{"compound": "La2PtGe", "space_group": "Amm2", "method": "DFT (PBEsol)", "phonon-limited resistivity along the most conductive direction at 300 K [micro-ohm cm]": 41.33, "maximum-to-minimum directional resistivity ratio": 3.18, "electron-phonon resistivity at 77 K in the Ziman approximation [micro-ohm cm]": 13.39, "phonon-limited (1/ρ)(dρ/dT) at T = 300 K [% per K]": 0.343, "τ_Drude(300 K) [fs]": 10.5, "Drude plasma frequency ω_p from PBEsol [eV]": 2.71}